Computed values

low-density a-InGaZnO4 (ρ = 5.53 g/cm³), O atom (bonded to 1 In and 2 Ga at 1.86 to 2.13 Å), non-defective cell, melt-quench realization 4 by r2SCAN with semicore states (remark: such values missed their lab check; a learned potential made the glass) => ¹⁷O C_Q 6.37 MHz